First-principles data

ordered Mg₀.₅Zn₀.₅Sn₀.₅Ge₀.₅O₃ (R3, rhombohedral) by MACE-MPA-0 (machine-learned potential) => mean atomic volume 11 A^3/atom